Computed values

When a F$_{\mathrm{O}}$-Ti$_{\mathrm{Mg}}$ pair in B1 MgO (charge +1, spin 1, about C4v symmetry, nucleus: O with 5 Mg at 2.05 to 2.11 Å and 1 Ti at 2.16 Å, 2.16 Å from the atom with the most spin) is calculated with hybrid DFT (HSE06), the isotropic ¹⁷O hyperfine coupling a is 1.20 MHz, the axial ¹⁷O hyperfine coupling b (A∥ = a + 2b) is 1.91 MHz, the quadrupole coupling eQVzz/h of ¹⁷O is -0.45 MHz, the field-gradient asymmetry η is 0.00, the net spin on the atom (in its Voronoi cell) is 0.058 electrons and the net p spin on the atom (in its PAW sphere) is 0.018 electrons. When a Ga$_{\mathrm{Si}}$-S$_{\mathrm{O}}$ pair in alpha-quartz O$_2$Si (charge 0, spin 1/2, about C1 symmetry, nucleus: O with 2 Si at 1.62 Å, 3.35 Å from the atom with the most spin) is calculated with r2SCAN on HSE06 geometries (remark: in a test radical the isotropic part was over 25% off the all-electron value), the isotropic ¹⁷O hyperfine coupling a is -5.79 MHz and the axial ¹⁷O hyperfine coupling b (A∥ = a + 2b) is -1.78 MHz. When an Al$_{\mathrm{Si}}$-N$_{\mathrm{O}}$ pair in HfO$_4$Si in I4$_1$/amd (charge +1, spin 1/2, about C1 symmetry, nucleus: O with 1 N at 1.43 Å, 1 Si at 1.75 Å and 2 Hf at 2.42 to 2.43 Å, 1.43 Å from the atom with the most spin) is calculated with PBEsol on HSE06 geometries (remark: this charge is never the stable one), the isotropic ¹⁷O hyperfine coupling a is -8.73 MHz, the axial ¹⁷O hyperfine coupling b (A∥ = a + 2b) is -11.7 MHz, the quadrupole coupling eQVzz/h of ¹⁷O is -11.4 MHz and the net spin on the atom (in its Voronoi cell) is 0.059 electrons. When a Nb$_{\mathrm{Zr}}$-Si$_{\mathrm{Zr}}$ pair in monoclinic O$_2$Zr in P2$_1$/c (charge 0, spin 1/2, about C1 symmetry, nucleus: O with 1 Nb at 2.01 Å and 2 Zr at 2.09 to 2.13 Å, 2.01 Å from the atom with the most spin) is calculated with PBEsol on HSE06 geometries, the isotropic ¹⁷O hyperfine coupling a is 2.92 MHz, the axial ¹⁷O hyperfine coupling b (A∥ = a + 2b) is -4.27 MHz, the quadrupole coupling eQVzz/h of ¹⁷O is 2.07 MHz and the net spin on the atom (in its Voronoi cell) is 0.039 electrons.